Computed values

According to r²SCAN, BiCs₂LaS₄ in P2/m (lattice parameters set to Cs₂LaBiSe₄ values) (remark: without LO-TO splitting) has an ω_max(Γ) of 232 cm^-1. According to SevenNet-0 (machine-learned potential), FeIrSi₈ in Cmmm has a lowest zone-center optical phonon frequency (negative if imaginary) of 54.39 cm^-1. At the HSE06+D3(BJ) level, S₅SeSn₂Zr in P3m1 ((0001) plane strained biaxially by +0.8%) shows a calculated band gap of 1.4 eV. According to PET-OMat-S (machine-learned potential), Al₂As₂GaP in I4̄m2 ((001) plane strained biaxially by +2.4%) has an average volume per atom of 23 Å3/atom.